Calculated properties

Heusler AlHfPd2 [Fm-3m] was studied in r²SCAN, where its cohesive energy equals 5.37 eV per atom.
Within RPA, FeSi-type cobalt monosilicide (r²SCAN-relaxed geometry) is found to have a cohesive energy of 4.81 eV per atom.
perovskite rubidium manganese trifluoride was studied in r²SCAN, where its cohesive energy equals 4.33 eV per atom.
C15 LuRh2 was studied in r²SCAN, where its cohesive energy equals 5.86 eV per atom.
Within r²SCAN, GaY [Cmcm] is found to have a cohesive energy of 4.24 eV per atom.
Rb2CO3 (rubidium carbonate) [P2_1/c] was studied in r²SCAN, where its cohesive energy equals 4.82 eV per atom.
CaI2 (calcium iodide) [P-3m1] was studied in r²SCAN, where its cohesive energy equals 3.40 eV per atom. Measurements on CaI2 (P-3m1) find a cohesive energy of 3.18 eV per atom (heats of formation).
Ni3S2 (trinickel disulfide) [R32] (r²SCAN-relaxed geometry) was studied in RPA, where its cohesive energy equals 3.99 eV per atom. Experimentally, it has a cohesive energy of 4.3 eV per atom.
Heusler Mn2VAl [Fm-3m] was studied in r2SCAN+rVV10, where its cohesive energy equals 4.26 eV per atom.
Nb5Si3 [I4/mcm] (on the r2SCAN structure) was studied in RPA, where its cohesive energy equals 6.71 eV per atom.
demicheleite-(I) (BiSI) [Pnma] was studied in r²SCAN, where its cohesive energy equals 2.65 eV per atom.
Within r2SCAN+rVV10, matlockite-type bismuth chloride oxide is found to have a cohesive energy of 3.74 eV per atom.
Within r²SCAN, FO5PbSeV [Pbca] is found to have a cohesive energy of 4.64 eV per atom.
Within r2SCAN+rVV10, YMnO3 (YMO) [P6_3cm] is found to have a cohesive energy of 6.36 eV per atom.
Within r²SCAN, CsS2Sb [P2_1/c] is found to have a cohesive energy of 3.16 eV per atom.
Within AFQMC, KF (potassium fluoride) [Fm-3m] (r²SCAN-relaxed geometry) is found to have a cohesive energy of 3.84 eV per atom. When it is measured, the cohesive energy is 3.77 eV per atom.
L12 FePd3 [Pm-3m] (r²SCAN-relaxed geometry) was studied in RPA, where its cohesive energy equals 3.98 eV per atom.
Within r2SCAN+rVV10, C15 LaPt2 is found to have a cohesive energy of 6.64 eV per atom.
Within diffusion Monte Carlo, antifluorite beryllium carbide (r²SCAN-relaxed geometry) is found to have a cohesive energy of 5.06 eV per atom. In the lab, it shows a cohesive energy of 5.12 eV per atom (cubic, atomization energy from thermochemical data at 298 K).
zinc-blende BP [F-43m] was studied in r²SCAN, where its cohesive energy equals 5.27 eV per atom. In the lab, it shows a cohesive energy of 5.04 eV per atom (heats of formation).
Within r²SCAN, PbBrF [P4/nmm] is found to have a cohesive energy of 3.54 eV per atom.
AsISe [P2_1/c] was studied in r2SCAN+rVV10, where its cohesive energy equals 2.59 eV per atom.
Within r2SCAN+rVV10, AlB2-type YB2 [P6/mmm] is found to have a cohesive energy of 6.30 eV per atom.
cyclohexasulfur (sulphur) was studied in r²SCAN, where its cohesive energy equals 2.90 eV per atom. In experiments on S (Fddd), the cohesive energy is 277 kJ/mol (atomization enthalpy at 298 K).